Simulation summary

According to r2SCAN on HSE06 geometries, a silicon–silicon defect pair (Si(Al)–Si(Al)) in theta-Al₂O₃ (C2/m, No. 12) (charge -1, spin 1/2, on the Al site with 4 O at a mean 1.77 Å and the Al site with 6 O at a mean 1.93 Å, about Cs symmetry, nucleus: Al with 6 O at 1.84 to 1.98 Å, 3.23 Å from the atom with the most spin, mean of 2 alike) (remark: this charge is never the stable one; the isotropic part lacks core polarization) has a ²⁷Al Fermi contact coupling A_iso of 43.9 MHz and a ²⁷Al anisotropic hyperfine constant b (A∥ = a + 2b) of 2.68 MHz.

At the r2SCAN on HSE06 geometries level, a zirconium–zinc defect pair (Zr(Al)–Zn(Al)) in AlN (charge +1, spin 1/2, about Cs symmetry, nucleus: Al with 4 N at 1.87 to 1.90 Å, 1.9 Å from the atom with the most spin) (remark: the isotropic part lacks core polarization) shows a ²⁷Al Fermi contact coupling A_iso of -21.8 MHz and a ²⁷Al anisotropic hyperfine constant b (A∥ = a + 2b) of 0.78 MHz.